DFT results

Pb2SnSTe2 [P-3m1], (11-20) surface, 8.8 Å film by r2SCAN → E_surf 0.24 J/m^2
tetragonal NiFe₂Mn [I4/mmm], (100) slab, 6.9 Å film by r2SCAN (remark: doubtful: it includes the strain energy of another functional's geometry) → E_surf 2.01 J/m^2
orthorhombic CoFe₂Mn [Pmm2], (110) slab, 5.7 Å film by PBEsol → E_surf 3.08 J/m^2
monoclinic Rh₇Nb₃ [C2/m], (100) slab, 20.6 Å film by HSE12s (remark: doubtful: it includes the strain energy of another functional's geometry) → E_surf 2.55 J/m^2